| Formula | Space group | Case | Functional | Remark | Maximum power factor per unit relaxation time (PF/τ) at 300 K [×10¹⁰ W/(m K² s)] | Maximum power factor per unit relaxation time (PF/τ) at 600 K [×10¹⁰ W/(m K² s)] | Maximum power factor per unit relaxation time (PF/τ) at 900 K [×10¹⁰ W/(m K² s)] |
|---|---|---|---|---|---|---|---|
| Na(C2H5O2N)(NO3) | Cc | electrons | r2SCAN+SOC | The electrons are so heavy that they may hop rather than move in bands, which the calculation assumes | 7.0 | 8.8 | 7.7 |